Simulation summary

Within PBEsol+DMFT, Bi1 Ni4 P3 Te4 (No. 156) is found to have a largest paramagnetic-state d-shell local moment at long times of 0.062 Bohr magnetons, a largest unscreened (instantaneous) d-shell local moment of 1.006 Bohr magnetons and a quasiparticle mass enhancement of 1.090.
Within SevenNet-0 (machine-learned potential), C1 Cu1 Ir1 La2 (No. 123) is found to have a C44 of 0.51 GPa, an isotropic Poisson ratio (VRH) of 0.427, a polycrystalline longitudinal elastic wave velocity v_l of 3.593 km s⁻¹, a v_t (polycrystal) of 1.279 km s⁻¹ and a Debye characteristic temperature from elastic data of 153.7 K.
Within hybrid DFT (HSE06), ordered Sn0.5Ge0.5 (No. 53) (ε_[010] = +1%, uniaxial) (remark: doubtful: the k-mesh, or the interpolation on it, may be too coarse) is found to have a near-Fermi-level density of states (DOS, window half-width ≈ 0.2 eV) of 0.032 states/eV per atom.
ordered HgS0.8Te0.2 (No. 160) was studied in DFT-PBEsol, where its formation energy from the elements equals -0.16 eV/atom.
Within DFT-PBEsol, Mo1 V1 Zr2 (No. 225) (remark: not the ground state) is found to have a theoretical bandgap energy of 0.00 eV.
Au1 Ba2 Ca1 (No. 123) was studied in DFT (r2SCAN), where its near-Fermi-level density of states (DOS, window half-width ≈ 0.2 eV) equals 1.044 states/eV per atom, its average Fermi velocity equals 3.369 10⁵ m/s, its direction-averaged Drude plasma frequency equals 3.159 eV, its ab-plane unscreened plasma frequency equals 3.222 eV, its free-carrier plasma energy in the c direction equals 3.028 eV and its direction-averaged ρλ equals 20.18 10⁻¹⁶ Ω m².
Within DFT (LDA), Zr4PdAu (P4/mmm) is found to have a near-Fermi-level density of states (DOS, window half-width ≈ 0.2 eV) of 0.523 states/eV per atom.
Al1 Pt6 Ta1 (No. 123) was studied in DFT (r2SCAN), where its unit cell dimension a equals 3.943 angstrom, its c lattice constant equals 7.832 angstrom, its theoretical density equals 18.80 g cm⁻³ and its average nearest-neighbour interatomic distance equals 2.773 angstrom.